{"formula": "tetragonal As₂CePd", "sg": "P4/nmm, No. 129", "xc": "DFT (r2SCAN)", "density of states within about 0.2 eV of the Fermi energy [states/eV per atom]": 0.887, "VRH shear modulus G [GPa]": 45.92, "Hill-averaged Young's modulus [GPa]": 119.9, "second-order elastic constant C11 [GPa]": 171.0, "second-order elastic constant C12 [GPa]": 77.01, "second-order elastic constant C13 [GPa]": 70.02}
{"formula": "tetragonal Al₂Co₂Y", "sg": "I4/mmm, No. 139", "xc": "hybrid DFT (HSE06)", "density of states within about 0.2 eV of the Fermi energy [states/eV per atom]": 0.479, "VRH shear modulus G [GPa]": 36.04, "Hill-averaged Young's modulus [GPa]": 98.65, "second-order elastic constant C11 [GPa]": 165.7, "second-order elastic constant C12 [GPa]": 94.87, "second-order elastic constant C13 [GPa]": 104.9}
{"formula": "tetragonal Ge₂Hf₃", "sg": "P4/mbm, No. 127", "case": "-3.6% biaxial strain in the (001) plane, other dimensions held", "xc": "DFT-PBEsol", "density of states within about 0.2 eV of the Fermi energy [states/eV per atom]": 0.658, "strain energy per atom [meV/atom]": 56.98, "average in-plane stress (tensile positive) [GPa]": -14.87}
{"formula": "tetragonal Co₂WZn", "sg": "P4/mmm, No. 123", "case": "-0.8% biaxial strain in the (001) plane", "xc": "HISS+SOC", "density of states within about 0.2 eV of the Fermi energy [states/eV per atom]": 0.429, "average vF [10⁵ m/s]": 6.455}